{"compound": "cubic TiN (100) contact on tetragonal Ba2ZrO4 (001)", "method": "r2SCAN+rVV10 with HSE06 band edges", "remark": "this method failed a lab check: a barrier's change between two metals on one substrate", "electron barrier [eV]": 0.240, "hole barrier [eV]": 4.37}